Calculated properties

According to transition-state theory on optB88-vdW//r2SCAN+rVV10 (no better than guessing on published processes), the initial uptake of (2,4-dimethylpentadienyl)(ethylcyclopentadienyl)ruthenium after the inhibitor bis(dimethylamino)dimethylsilane (100 Pa; a layer with a one-molecule gap in each cell wherever it stays) on clean Ru(0001) vs. amorphous SiO2 with 4.1 OH/nm² (precursor pressure of 10 Pa) (remark: r2SCAN+rVV10 missed its lab check on sticking probabilities; first steps on ideal surfaces, not a film's selectivity; one patch of a glass that a learned potential made; the slab has a lower form; this approach missed its lab check on selectivity; uptake on Ru(0001) may be too high; uptake on SiO2 is rough) has a log10 of the uptake rate on Ru(0001) over that on SiO2 (150 °C) of 9.0, a log10 of the uptake rate on Ru(0001) over that on SiO2 (250 °C) of 7.1 and a log10 of the uptake rate on Ru(0001) over that on SiO2 (350 °C) of 5.8.